Q: What does GGA-PBEsol give for the band of the Si-O stretch of OH bonded to Hf and Si (mixed with the Si-O stretch of OH bonded to Ga and Si; one mode per cell) at the reacting site after the step Ga-O-H* + HfCl4 → Ga-O-HfCl3* + HCl (earlier: GaMe3 binds at O-H and loses Me as CH4, then H2O replaces the grafted group's Me with OH, releasing CH4 (twice)) on α-cristobalite SiO2(101) with 4.9 single silanols per nm² (1.6 nm² cell) (remark: not checked against measurements; another conformer than in r2SCAN+rVV10; the product may have lower forms; rough, from few k-points)?
A: The infrared intensity (per cell, summed over both in-plane directions) is 24 km/mol.